RbLaGeO$_4$ (space group #62) by HSE06 hybrid DFT → calculated E$_g$^dir 5.25 eV
Ba$_2$Mg$_4$Ge$_3$ (space group #189) by r2SCAN meta-GGA → bulk modulus B$_0$ 43 GPa
TlAgZn$_2$Se$_4$ (space group #121) by r2SCAN meta-GGA → formation energy from the elements -0.53 eV atom⁻¹
Gd$_4$Hf$_3$O$_{12}$ (space group #146) by r2SCAN meta-GGA → bulk modulus B$_0$ 184 GPa
Ba$_4$Sb$_2$S (space group #122) by r2SCAN+rVV10 → volume per atom 38.1 Å^3/atom
MnAu5In (space group Cm), (112) surface by r2SCAN meta-GGA → surface energy γ 0.77 J/m2
AlReO$_4$ (space group #14) by r2SCAN meta-GGA → volume per atom 9.7 Å^3/atom
In$_5$Te$_4$Se$_4$ (space group #10) by r2SCAN+rVV10 → crystal density 5.75 g/cm^3, signed distance to the hull of all other phases (positive above) 76 meV atom⁻¹, cohesive energy E$_c$ 3.08 eV atom⁻¹, electronic DOS g(E$_F$) 0.29 per eV per atom